1. MnNi2In3 in P4/mmm: DFT-r2SCAN density 8.875 g/cm³, mean distance to the nearest neighbour 2.729 Å, lattice constant a 3.090 Å, lattice constant c 10.13 Å, mean distance from the In site to its first shell of neighbours 2.864 Å
2. MgCo2Pd9 in I4/mmm: DFT-r2SCAN energy of formation -0.2 eV/atom
3. Sc4CSeS2 in P-1, (001) in-plane biaxial strain of +2.4%, no out-of-plane cell relaxation: DFT-r2SCAN mean distance to the nearest neighbour 2.483 Å, shortest distance from C to its first shell of neighbours 2.321 Å, longest distance from C to its first shell of neighbours 2.441 Å
4. NbV4Rh in F-43m, -1.5% uniaxial strain along [001]: DFT-PBEsol volume 14 Å³/atom